compound; space group; theory; result; expt.
rhombohedral YSc(BO3)2; R-3; Boltzmann equation in the hybrid HSE06; "HSE06 BTE fraction of phonon thermal conductivity arising from intermode tunneling at 300 K 3.33 %; ratio of largest to smallest principal lattice thermal conductivity at 300 K from the phonon Boltzmann equation at the HSE06 level 1.20; smallest principal value of the HSE06 BTE lattice thermal conductivity tensor at 300 K 8.47 W/m·K; average phonon linewidth-to-frequency ratio at 300 K from the Boltzmann transport equation with HSE06 1.57 %; mean phonon thermal conductivity at 300 K from Boltzmann transport with the HSE06 hybrid functional 9.58 W/m·K; directionally averaged HSE06 κ_L at 300 K with 20 nm grains 4.08 W/m·K"; -
2H-GaAs; -; Boltzmann equation in the hybrid HSE06; "HSE06 BTE fraction of phonon thermal conductivity arising from intermode tunneling at 300 K 0.09 %; ratio of largest to smallest principal lattice thermal conductivity at 300 K from the phonon Boltzmann equation at the HSE06 level 1.02; κ_L along the lowest-κ_L direction (HSE06, 300 K) 37.6 W/m·K; average phonon linewidth-to-frequency ratio at 300 K from the Boltzmann transport equation with HSE06 0.49 %; mean phonon thermal conductivity at 300 K from Boltzmann transport with the HSE06 hybrid functional 38.23 W/m·K"; GaAs (F-43m): thermal conductivity = 0.46 W/(cm K) (high resistivity)